Crystal	Symmetry	System	Functional	Remark	Isotropic ¹H HFCC a_iso [MHz]	¹H anisotropic hyperfine constant b (A∥ = a + 2b) [MHz]	Voronoi spin population of the atom [electrons]
θ-Al2O3	C2/m	Hf on Al's site next to interstitial H, charge +1, spin 1/2, on the Al site with 6 O at a mean 1.93 Å, about Cs symmetry, nucleus: H with 1 O at 1.09 Å and 1 Hf at 2.48 Å, part of the defect and with the most spin	DD-PBE0 on HSE06 geometries	this charge is never the stable one	124	27.3	0.350
gallium mononitride	-	Ca–H complex (Ca(Ga)–Hᵢ), charge +1, spin 1/2, about C1 symmetry, nucleus: H with 1 N at 1.02 Å, part of the defect, 4.76 Å from the atom with the most spin	r2SCAN on HSE06 geometries	-	0.12	0.47	0.000
hafnium zirconate	Pc	Ti–H complex (Ti(Hf)–Hᵢ), polar orthorhombic phase, Hf and Zr in alternate (001) planes, charge 0, spin 1/2, about C1 symmetry, nucleus: H with 1 O at 0.97 Å, 1 Ti at 2.30 Å and 1 Zr at 2.44 Å, part of the defect, 2.3 Å from the atom with the most spin	DD-PBE0 on HSE06 geometries	-	4.47	6.78	0.011